{"formula": "monoclinic Al2TaNbO8", "sg": "P2", "xc": "PBEsol", "median energy of the optical transitions [eV]": 8.064}
{"formula": "monoclinic C8H7PO2", "sg": "P2_1", "xc": "r²SCAN+D3(BJ)", "remark": "doubtful", "hole mass (harmonic mean over directions) [m_e]": 9.216}
{"formula": "hexagonal Eu2Zn2GeSn", "sg": "P-6m2", "xc": "PBEsol", "lowest optical phonon at the zone centre (negative if imaginary) [cm⁻¹]": -55.57}
{"formula": "rhombohedral Eu3SnZnTe5", "sg": "R3m", "case": "at 0.5 GPa", "xc": "r2SCAN", "volume [Å³/atom]": 32.0}
{"formula": "orthorhombic HfZrO2Se2", "sg": "Pmm2", "case": "at 6 GPa", "xc": "HSE06@PBE", "calculated smallest direct gap [eV]": 1.826}
{"formula": "monoclinic FeMnSe3", "sg": "P2_1/m", "xc": "r2SCAN", "remark": "doubtful: it includes the strain energy of another functional's geometry", "formation energy [eV/atom]": -0.40}
{"formula": "hexagonal V2Fe3Co", "sg": "P6_3/mmc", "xc": "MACE-MPA-0 (machine-learned potential)", "remark": "without LO-TO splitting", "highest zone-center phonon frequency [cm-1]": 337}
{"formula": "MnFe4Co15", "sg": "P4/mmm", "xc": "r2SCAN", "volume [Å³/atom]": 11.2}
{"formula": "tetragonal SmTi2GaN", "sg": "P4/mmm", "case": "at 3 GPa", "xc": "PBEsol", "lattice constant a [Å]": 4.131, "lattice constant c [Å]": 4.653, "density [g/cm³]": 6.898, "mean distance to the nearest neighbour [Å]": 2.289, "mean distance from the Ga site to its 12 nearest neighbours [Å]": 3.048}
{"formula": "orthorhombic Zn2AlNSe2", "sg": "Cmc2_1", "xc": "SevenNet-0+D3(BJ) (machine-learned potential)", "shear modulus (Hill average) [GPa]": 30.60, "Young's modulus (Hill average) [GPa]": 81.77, "Poisson's ratio (Hill average)": 0.336, "longitudinal speed of sound in a polycrystal [km/s]": 4.950, "transverse speed of sound in a polycrystal [km/s]": 2.459, "elastic Debye temperature [K]": 313.3}
{"formula": "hexagonal Mg7Zn", "sg": "P-6m2", "xc": "HSE06", "remark": "doubtful", "density of states within about 0.2 eV of the Fermi level [states/eV per atom]": 0.321}
{"formula": "Ba2CaNbS6", "sg": "C2/m", "xc": "r2SCAN", "formation energy [eV/atom]": -1.75}
{"formula": "C16H8N2", "sg": "P-1", "case": "at 4 GPa", "xc": "rVV10", "mean electron effective mass [m_e]": 1.44}
{"formula": "orthorhombic C8O4Te2", "sg": "Pnnm", "xc": "r²SCAN+D4", "volume [Å³/atom]": 16.2}
{"formula": "CISb", "sg": "Pmmn", "xc": "r²SCAN+D3(BJ)", "volume [Å³/atom]": 37.9}
{"formula": "BiInSe2Te", "sg": "R-3m", "xc": "HSE06+D3", "volume [Å³/atom]": 29.3}